First-principles data

With r2SCAN meta-GGA, we obtain for Ca₂Zn₇F₁₈ [P1̄] an electron band mass of 0.51 mₑ.
With r2SCAN meta-GGA, we obtain for BaSrMgSi₂O₇ [P2₁] an electron band mass of 0.47 mₑ.
Calculations on Rb4KF5 [I4/m] with r2SCAN meta-GGA yield an electron band mass of 0.50 mₑ.
Calculations on SrCaH4 [Pnma] with r2SCAN meta-GGA yield an electron band mass of 0.71 mₑ.
With r2SCAN+U+rVV10, we obtain for AgMnF₄·4H₂O [P2₁/m] an electron band mass of 4.80 mₑ.
With r2SCAN+rVV10, we obtain for Cs₂Cd₂Se₂S [C2/m] an electron band mass of 0.27 mₑ.
With r2SCAN+U, we obtain for CoReF₆ [R3̄] an electron band mass of 10.00 mₑ.
Calculations on cubic RbBH4 [F-43m] with r2SCAN meta-GGA yield an electron band mass of 0.66 mₑ.
Calculations on Rb2NaSc3F12 [R-3m] with r2SCAN meta-GGA yield an electron band mass of 5.50 mₑ.
With r2SCAN+rVV10, we obtain for TlCl [Cmcm] an electron band mass of 0.35 mₑ. Experiment gives TlCl (Pm-3m) an electron mass of 0.56 m_e (polaron mass, low temperature, cyclotron resonance).
Calculations on RbNdCr₂O₈ [P3̄m1] with r2SCAN meta-GGA yield an electron band mass of 2.20 mₑ.
With r2SCAN meta-GGA, we obtain for K₂Al₂O(OH)₆ [Aea2] an electron band mass of 0.49 mₑ.
Calculations on C₁₆H₁₃ClN₂S [P1̄] with r2SCAN+rVV10 yield an electron band mass of 16.00 mₑ.
With r2SCAN meta-GGA, we obtain for Fr₂NaRh₃F₁₂ [R3̄m] an electron band mass of 4.70 mₑ.
Calculations on Cs₂OsBr₆ [Fm3̄m] with r2SCAN+rVV10 yield an electron band mass of 3.80 mₑ.
Calculations on K₂CaCdBi₂ [Ibam] with r2SCAN+rVV10 yield an electron band mass of 0.14 mₑ.
With r2SCAN+rVV10, we obtain for Ba₄Te₃S [P2/c] an electron band mass of 0.41 mₑ.
Calculations on C₈H₂Mn₂O₆ [R3̄] with r2SCAN+rVV10 yield an electron band mass of 23.00 mₑ.
Calculations on tetragonal ZrF₄ with r2SCAN meta-GGA yield an electron band mass of 2.70 mₑ.
With r2SCAN meta-GGA, we obtain for weberite Ca₂Sb₂O₇ an electron band mass of 0.35 mₑ.
With r2SCAN+U, we obtain for Ti4V(PO4)6 [R-3] an electron band mass of 15.00 mₑ.
With r2SCAN meta-GGA, we obtain for WMoO₆ [R3m] an electron band mass of 1.30 mₑ.
With r2SCAN+rVV10, we obtain for La₂YScSe₆ [P2₁/c] an electron band mass of 1.70 mₑ.
With r2SCAN meta-GGA, we obtain for Na3Cd2OsO6 [C2/m] an electron band mass of 2.10 mₑ.
Calculations on FeNpI₆ [P3̄1m] with r2SCAN+U+rVV10 yield an electron band mass of 8.80 mₑ.
With r2SCAN meta-GGA, we obtain for Y₆NiSi₂S₁₄ [P3] an electron band mass of 6.80 mₑ.
With r2SCAN+rVV10, we obtain for K₂ZrSe₂S [C2/c] an electron band mass of 1.10 mₑ.
With r2SCAN+rVV10, we obtain for Ge₃AsP₂ [C2/m] an electron band mass of 0.40 mₑ.
With r2SCAN+rVV10, we obtain for LiAl(IO₃)₄ [P1̄] an electron band mass of 1.30 mₑ.
With r2SCAN+U, we obtain for BiCrGeO₆ [P4₂nm] an electron band mass of 0.34 mₑ.
Calculations on LiBa₂Cu₃O₆ [Fmmm] with r2SCAN meta-GGA yield an electron band mass of 1.60 mₑ.
Calculations on MnTe₂S₆ [C2/m] with r2SCAN+rVV10 yield an electron band mass of 2.30 mₑ.